Calculated properties

## Bi1 O6 Ru2 (P-31m, trigonal), (0001)-plane biaxial strain: +3%, cell clamped out of plane
OFR2 results
remark: doubtful: the average over energy may be far from the value at the Fermi level itself, and can even change the other way
near-Fermi-level density of states (DOS, window half-width ≈ 0.2 eV): 0.780 states/eV per atom

## GdCuAl4Ge2 (R-3m), on the lattice of GdAuAl4Ge2
r2SCAN results
near-Fermi-level density of states (DOS, window half-width ≈ 0.2 eV): 0.166 states/eV per atom
spin polarization around the Fermi energy: 6.20 %
largest local spin magnetic moment μ_spin: 7.117 Bohr magnetons

## Al6 Ga2 Mn1 (P-62m, hexagonal), [0001] axis strained uniaxially by -1%
r²SCAN+rVV10 results
near-Fermi-level density of states (DOS, window half-width ≈ 0.2 eV): 0.281 states/eV per atom
elastic strain energy: 0.588 meV/atom
longitudinal stress in uniaxial tension (+) or compression (−): -1.273 GPa

## ordered Zr0.5Ti1.5Ge (Fmm2, orthorhombic), [100] axis strained uniaxially by +0.8%
r2SCAN results
near-Fermi-level density of states (DOS, window half-width ≈ 0.2 eV): 0.514 states/eV per atom
elastic strain energy: 0.762 meV/atom
longitudinal stress in uniaxial tension (+) or compression (−): 1.710 GPa

## Hf5Mn4Ru (P4/mmm)
PBEsol results
near-Fermi-level density of states (DOS, window half-width ≈ 0.2 eV): 0.992 states/eV per atom
spin polarization around the Fermi energy: -56.99 %
largest local spin magnetic moment μ_spin: 0.906 Bohr magnetons
orbital magnetic moment of the most magnetic element: 0.003 Bohr magnetons
G_H: 75.50 GPa
isotropic Young's modulus in the Voigt–Reuss–Hill (VRH) scheme: 198.1 GPa

## S1 Se1 V1 (Cm, monoclinic)
optB88-vdW results
near-Fermi-level density of states (DOS, window half-width ≈ 0.2 eV): 0.461 states/eV per atom
spin polarization around the Fermi energy: -54.83 %
largest local spin magnetic moment μ_spin: 0.917 Bohr magnetons

## Co1 Pd5 (R32, rhombohedral), (0001) plane strained biaxially by -3%
PBEsol+SOC results
near-Fermi-level density of states (DOS, window half-width ≈ 0.2 eV): 1.311 states/eV per atom
largest local spin magnetic moment μ_spin: 2.125 Bohr magnetons
maximum absolute m_orb over all atomic sites: 0.107 Bohr magnetons

## Al3 Au1 Ge2 In3 (P-62m, hexagonal), (10-10) plane strained biaxially by -2.4%
LDA results
near-Fermi-level density of states (DOS, window half-width ≈ 0.2 eV): 0.353 states/eV per atom

## ordered CoGa0.8Al0.2 (P4/mmm, tetragonal), [110] axis strained uniaxially by +0.75%
HSE06 results
remark: doubtful: the average over energy may be far from the value at the Fermi level itself, and can even change the other way
near-Fermi-level density of states (DOS, window half-width ≈ 0.2 eV): 0.270 states/eV per atom

## Ge1 Nb1 O4 (I-4, tetragonal)
r²SCAN+D3(BJ)-ATM results
near-Fermi-level density of states (DOS, window half-width ≈ 0.2 eV): 0.482 states/eV per atom

## Cu3 Rh1 (I4/mmm, tetragonal)
AM05 results
near-Fermi-level density of states (DOS, window half-width ≈ 0.2 eV): 0.697 states/eV per atom
mean Fermi speed: 2.199 10⁵ m/s

## Rh1 Ru1 Zr6 (I4/mmm, tetragonal), (001) plane strained biaxially by -2.4%
HSE06 results
near-Fermi-level density of states (DOS, window half-width ≈ 0.2 eV): 0.648 states/eV per atom
elastic strain energy: 15.57 meV/atom
direction-averaged in-plane stress σ_ip (positive for tension): -5.243 GPa